With r²SCAN, we obtain for Zn3In5 (#65) a real permittivity ε′ at 633 nm of -44 and an imaginary permittivity ε″ at 633 nm of 16. Calculations on PbTc(PO4)2 (C2/m) with r2SCAN shifted to the HSE06 gap yield a refractive index for 589 nm light polarised at an angle of 31° to the a-axis of 1.94, a real part of the refractive index at 589 nm with the electric field 31° off the b axis of 1.95 and an index of refraction along c at a wavelength of 589 nm of 2.00.